Calculated properties

1. amorphous In-Ga-Zn oxide (In:Ga:Zn = 10:1:1), O atom (bonded to 3 In; 2.89 Å from the defect) at interstitial H (charge +1; as a hydroxyl; nearest metals In at 2.4 Å, In at 2.6 Å, In at 2.7 Å, In at 2.8 Å and In at 3.1 Å): LAK on r2SCAN geometries (remark: such values missed their lab check; a learned potential made the glass; the sign means little, as η is near 1) quadrupole coupling C_Q of ¹⁷O 4.14 MHz
2. the gas-phase dissociation MoCl5(py) → MoCl5 + pyridine, py: pyridine: PBE0-D3(BJ)//ωB97X-D3(BJ) (remark: not checked against measurements) bond dissociation energy at 0 K 1.12 eV
3. α-Al2O3 (space group R-3c, No. 167), complex formed by a substitutional C impurity at the Al site and a substitutional Zr impurity at the Al site (C_Al–Zr_Al), charge -1, spin 1/2, about C1 symmetry, nucleus: O with 3 Al at 1.78 to 1.92 Å and 1 Zr at 2.82 Å, 2.7 Å from the atom with the most spin: DD-PBE0 on HSE06 geometries (remark: this charge is never the stable one) isotropic ¹⁷O hyperfine coupling a -3.68 MHz, axial ¹⁷O hyperfine coupling b (A∥ = a + 2b) -1.50 MHz, quadrupole coupling eQVzz/h of ¹⁷O 2.56 MHz, net spin on the atom (in its Voronoi cell) 0.007 electrons
4. amorphous indium zinc oxide with an atomic In:Zn ratio of 1:5, O atom (bonded to 1 In and 3 Zn; 3.39 Å from the defect) at an O vacancy with one H 2.3 Å away (charge -1; as H on metal; the missing O was bonded to 1 In and 4 Zn; the metals nearest to the vacant site are Zn at 1.5 Å, Zn at 1.7 Å, Zn at 2.0 Å, Zn at 2.4 Å and In at 2.4 Å): LAK on r2SCAN geometries (remark: such values missed their lab check; a learned potential made the glass; it may ionize in a larger cell; metals trap two of the electrons, and in HSE06 such forms are almost never as stable as charge +1) quadrupole coupling C_Q of ¹⁷O 1.96 MHz
5. outward diffusive transport of nitrogen at the stepped (211)-oriented Ir surface, the most weakly bound atom of an adsorbed layer of 9.6 N atoms/nm² (7 per cell), with the others left on the surface, from its most stable site up to 2.15 Å deep to that on the surface: BEEF-vdW + harmonic transition-state theory on rescaled rev-vdW-DF2 geometries and vibrations (remark: not checked against measurements) log10 of the rate constant in s⁻¹ (200 °C) 8.7, log10 of the rate constant in s⁻¹ (300 °C) 9.5, log10 of the rate constant in s⁻¹ (400 °C) 10.0
6. Ru(0001), with a quarter layer of O in hcp hollows (2×2), gain peak (mostly the C-H stretch of CH3 bonded to N; the lower in wavenumber of 2 such) in the infrared difference spectrum (after less before, reacting groups only, field normal to the surface, 20 cm-1 line width) of the step SiMe3(NMe2) → SiMe3* + NMe2*, 1.0 nm² cell: r2SCAN+rVV10 (remark: not checked against measurements; the product may have lower forms) infrared intensity gained (per cell, as that of one line of the same height) 5.3 km/mol
7. HfO2/SiO2 on Si(001), added O atom (bonded to 2 Si at 1.61 to 1.65 Å with an angle of 137°; 0.8 Å into the Si from the Si/SiO2 interface at the channel's upper face) at interstitial O (charge 0; 0.8 Å into the Si from the Si/SiO2 interface at the channel's upper face) in a stack: HSE06 ΔSCF (remark: atoms' shifts narrowly missed their lab check; one small model of the interface; includes this model's interface dipole) core-level O 1s binding-energy shift (relative to the mean line inside the amorphous SiO2 on the channel's upper face without the defect) -1.11 eV
8. the reaction Al(CH3)3* → Al(CH3)2* + CH3* on Rh(111) precovered with 1.9 acac per nm², 1.57 nm² cell, acac: acetylacetonate: RPBE//rev-vdW-DF2 (remark: the clean surface's cell may differ in width) energy of the transition state less that on the clean surface, both relative to the gas 0.80 eV
9. amorphous In-Ga-Zn oxide (In:Ga:Zn = 3:1:1), Ga atom (bonded to 5 O; 3.18 Å from the defect) at an O vacancy holding one H (charge +1; as H on metal; the missing O was bonded to 3 In and 1 Zn; nearest metals In at 2.1 Å, In at 2.2 Å, Zn at 2.2 Å, In at 2.4 Å and Ga at 2.9 Å): HSE06 on r2SCAN geometries (remark: such values missed their lab check; a learned potential made the glass) quadrupole coupling C_Q of ⁷¹Ga 10.8 MHz
10. dicobalt hexacarbonyl tert-butylacetylene adsorbed on Si(111), with one Cl on each top Si atom, coverage 0.87 per nm², intact: ωB97M-V//r2SCAN+rVV10 (remark: not checked against measurements) adsorption energy (negative if bound) -0.81 eV
11. transition state of the gas-phase ligand exchange Pt(CH3)3Cp + Al(CH3)3 → Pt(CH3)4 + Al(CH3)2Cp, singlet path: ωB97X-D3(BJ) Pt-C distance (breaking bond) 2.30 Å, Pt-C Mayer bond order (breaking bond) 1.02, Al-C distance (breaking bond) 1.99 Å, Al-C Mayer bond order (breaking bond) 0.98, Pt-C distance (forming bond) 3.02 Å, Pt-C Mayer bond order (forming bond) 0.15
12. TiSi2 (space group Fddd, No. 70), Cd solute, rich limits set by the pure elements or spontaneous vacancies, ignoring other compounds: PBEsol on r2SCAN geometries (remark: the same calculation in r2SCAN missed its lab check) equilibrium activation energy of diffusion by Si vacancies, from its most stable site (Ti-rich) 2.44 eV, equilibrium activation energy of diffusion by Si vacancies, from its most stable site (Si-rich) 3.84 eV
13. reaction Mo(N(CH3)2)4(g) + 17/6 AlH3(N(CH3)3)(g) → Mo(s) + 17/6 AlH2(N(CH3)2)(g) + 17/6 N(CH3)3(g) + HN(CH3)2(g) + 3/4 H2(g) + 1/12 N2(g) + 1/3 CH4(g): CCSD(T) with measured sublimation enthalpies reaction enthalpy at 298 K -0.95 eV
14. 180° DW on (10-10) in wurtzite-type Al0.667Ca0.167Hf0.167N, the zigzag inversion boundary IDB*, one random arrangement of 216 sites: r2SCAN+rVV10 mean bond length of Al (inside a domain) 1.923 Å, mean bond length of Ca (inside a domain) 2.314 Å, mean bond length of Hf (inside a domain) 2.069 Å, mean bond length of Al (at the wall) 1.917 Å, mean bond length of Ca (at the wall) 2.303 Å, mean bond length of Hf (at the wall) 2.061 Å
15. anatase TiO2, substitutional Cr impurity at the Ti site (Cr_Ti), charge 0, spin 1, about C2v symmetry, nucleus: O with 1 Cr at 1.89 Å and 2 Ti at 1.95 to 1.99 Å, 1.89 Å from the atom with the most spin, mean of 2 alike: HSE06 principal ¹⁷O hyperfine value (smallest in size) -2.16 MHz, principal ¹⁷O hyperfine value (middle in size) 5.54 MHz, principal ¹⁷O hyperfine value (largest in size) 10.1 MHz, core-polarization part of the isotropic ¹⁷O hyperfine coupling -1.06 MHz
16. HfC (space group Fm-3m, No. 225), vacancy-assisted Pt migration, on Hf's site, paired with a vacancy of Hf: RPBE on r2SCAN geometries (remark: the same calculation in r2SCAN missed its lab check; an upper bound) activation energy of diffusion at a fixed vacancy concentration 3.63 eV